Pd12MnSb3 (P4/mmm, #123) by GGA-PBEsol -> cell length a 3.965 Å, unit-cell edge length c 15.77 Å
GaZr2 (P63/mmc, #194) by r²SCAN -> cell length a 4.858 Å, unit-cell edge length c 5.857 Å
MgSc2Co (P4/mmm), Zr substituting for Sc, 1 in 16 by r²SCAN -> cell length a 3.202 Å, unit-cell edge length c 7.726 Å, mean dopant-site bond length (CN = 4) 2.684 Å, relative variation of the volume per atom 0.082 %
AlAuTa2 (P4mm, #99) by r²SCAN -> cell length a 2.857 Å, unit-cell edge length c 8.340 Å, crystal density 14.29 g cm⁻³, average nearest-neighbor distance 2.812 Å, minimum atomic pair distance r_min 2.768 Å
CdPd5P (P4/mmm, #123), S_P center, on 1 of 4 sublattice sites by r²SCAN -> cell length a 3.942 Å, unit-cell edge length c 6.991 Å, mean dopant-site bond length (CN = 8) 2.440 Å, relative variation of the volume per atom 0.287 %
AgRuO4 (C2/c, #15) by GGA-PBEsol -> cell length a 7.173 Å, b lattice parameter 11.67 Å, unit-cell edge length c 5.073 Å
OsRuTe4 (P2/m, #10), Bi_Os center, on 1 of 4 sublattice sites by r²SCAN -> cell length a 5.449 Å, b lattice parameter 4.134 Å, unit-cell edge length c 6.593 Å, mean dopant-site bond length (CN = 6) 2.987 Å, relative variation of the volume per atom 6.750 %
Zr2S3Se, P_S center (site 1 of 3) in a sheet, on 1 of 18 sublattice sites by r²SCAN -> cell length a 3.709 Å, b lattice parameter 6.428 Å, thickness d from the bottommost to the topmost atom 3.135 Å, mean dopant-site bond length (CN = 3) 2.546 Å, change in the in-plane area per atom -0.570 %
La8As3P3N (R-3m, #166) by r²SCAN -> cell length a 8.506 Å, unit-cell edge length c 21.02 Å
tantalum (P63/mmc, #194) by r²SCAN -> cell length a 5.446 Å, unit-cell edge length c 8.671 Å, crystal density 16.19 g cm⁻³, average nearest-neighbor distance 2.817 Å, minimum atomic pair distance r_min 2.659 Å; vs experiment: Ta (Im-3m): density 16.6 g/cm³ (bulk)
α-tin monoxide, Hf_Sn center, on 1 of 16 sublattice sites by r2SCAN+rVV10 -> cell length a 3.792 Å, unit-cell edge length c 4.662 Å, mean dopant-site bond length (CN = 4) 2.037 Å, relative variation of the volume per atom -2.239 %
ZrAuCu (P-6m2) by r²SCAN -> cell length a 4.468 Å, unit-cell edge length c 2.940 Å
Ti3Al (P63/mmc), Mg substituting for Ti, 1 in 18 by r²SCAN -> cell length a 5.769 Å, unit-cell edge length c 4.646 Å, mean dopant-site bond length (CN = 12) 2.900 Å, relative variation of the volume per atom 0.858 %
Li8N2Te (I41md, #109), As_N center, on 1 of 8 sublattice sites by r²SCAN -> cell length a 7.327 Å, unit-cell edge length c 10.38 Å, mean dopant-site bond length (CN = 9) 2.457 Å, relative variation of the volume per atom 6.435 %
ZnIrYLa (F-43m, #216), Gd_La center, on 1 of 8 sublattice sites by GGA-PBEsol -> cell length a 7.036 Å, mean dopant-site bond length (CN = 8) 2.977 Å, relative variation of the volume per atom -0.809 %
Cd2STe (Pmn21) by r²SCAN -> cell length a 4.398 Å, b lattice parameter 8.832 Å, unit-cell edge length c 6.157 Å
InZnAuBa (R3m, #160) by r²SCAN -> cell length a 4.603 Å, unit-cell edge length c 18.21 Å, crystal density 7.669 g cm⁻³, average nearest-neighbor distance 2.949 Å, minimum atomic pair distance r_min 2.658 Å
NiCo3 (I4/mmm, #139) by GGA-PBEsol -> cell length a 3.480 Å, unit-cell edge length c 6.873 Å, crystal density 9.396 g cm⁻³, average nearest-neighbor distance 2.445 Å, minimum atomic pair distance r_min 2.445 Å
SnGa3Cu4La2 (C222, #21) by GGA-PBEsol -> cell length a 6.031 Å, b lattice parameter 6.043 Å, unit-cell edge length c 10.18 Å
Ga3Mo (P42/mnm, #136) by r²SCAN -> cell length a 6.485 Å, unit-cell edge length c 7.371 Å
stannite copper cadmium tin sulfide, Bi_Sn center, on 1 of 4 sublattice sites by r²SCAN -> cell length a 5.608 Å, unit-cell edge length c 10.96 Å, mean dopant-site bond length (CN = 4) 2.638 Å, relative variation of the volume per atom 1.592 %
K2SrSnCl6 (R3) by r²SCAN -> cell length a 7.666 Å, unit-cell edge length c 19.23 Å
In7NP3As3 (Imm2, #44), Ti_In center (site 7 of 7), on 1 of 14 sublattice sites by r²SCAN -> cell length a 4.146 Å, b lattice parameter 4.147 Å, unit-cell edge length c 40.54 Å, mean dopant-site bond length (CN = 4) 2.436 Å, relative variation of the volume per atom -0.793 %
GaAl7N7As (Pm) by r²SCAN -> cell length a 5.164 Å, b lattice parameter 3.216 Å, unit-cell edge length c 11.24 Å